DFT results

Q: What does HSE06 on r²SCAN geometries give for rutile GeO2 (P42/mnm) with F on 3.12% of the O sites (2.2×10²¹ cm⁻³) (periodic array of neutral dopants, at the undoped r2SCAN lattice, no spin-orbit coupling) (remark: this method missed its lab check)?
A: The E_F − E_V is 5.072 eV, the optical band gap widening is 1.654 eV, the optical m* for n-type carriers is 0.514 mₑ and the Drude plasma frequency is 2.45 eV.

Q: What does HSE06 on r²SCAN geometries give for ZnO:Hf (P63mc, [Hf] = 2.6×10²¹ cm⁻³, 6.25% of Zn sites) (periodic array of neutral dopants, at the undoped r2SCAN lattice, site symmetry 3m, no spin-orbit coupling) (remark: this method missed its lab check; another form is close in energy, and other methods may prefer it; the Fermi level is uncertain)?
A: The E_F − E_V is 4.384 eV and the optical band gap widening is 2.231 eV.

Task: estimate the LAK on r²SCAN geometries result for cerium-doped Zn2SnO4 (P4122) (Ce on 3.12% of Zn sites, 7.7 × 10²⁰ Ce atoms per cm³) (periodic array of neutral dopants, site beside 4 O, at the undoped r2SCAN lattice, no spin-orbit coupling) (remark: the same calculation in HSE06 missed its lab check; the relaxation didn't fully converge; the Fermi level is uncertain).
Answer: E_F − E_V 3.264 eV and optical band gap widening 0.994 eV

Q: What does TASK on r²SCAN geometries give for MgZnO2 (Pmc21) with Cl on 6.25% of the O sites (2.6×10²¹ cm⁻³) (ordered alloy, periodic array of neutral dopants, site beside 2 Mg and 2 Zn, at the undoped r2SCAN lattice, site symmetry m, no spin-orbit coupling) (remark: the same calculation in HSE06 missed its lab check; another form is close in energy, and other methods may prefer it)?
A: The E_F − E_V is 5.270 eV, the optical band gap widening is 1.519 eV, the optical m* for n-type carriers is 0.599 mₑ and the Drude plasma frequency is 2.47 eV.

Q: What does HSE06 on r²SCAN geometries give for BP (space group F-43m) doped with S to 1.3×10²¹ cm⁻³ (3.12% substitution of P) (periodic array of neutral dopants, at the undoped r2SCAN lattice, no spin-orbit coupling) (remark: this method missed its lab check)?
A: The E_F − E_V is 2.230 eV, the optical m* for n-type carriers is 0.428 mₑ and the Drude plasma frequency is 2.08 eV.

Q: What does TASK on r²SCAN geometries give for bulk AlP (F-43m) in which 3.12% of the aluminum sites are occupied by tin (impurity density 7.6×10²⁰ cm⁻³) (periodic array of neutral dopants, at the undoped r2SCAN lattice, no spin-orbit coupling) (remark: the same calculation in HSE06 missed its lab check)?
A: The E_F − E_V is 2.788 eV, the optical m* for n-type carriers is 0.460 mₑ and the Drude plasma frequency is 1.51 eV.